We ran r2SCAN+rVV10 on the ordered Hg₀.₂Zn₀.₈Te(100) surface (space group Imm2) (8.7 Å slab) and found that its E_surf is 0.39 J m⁻².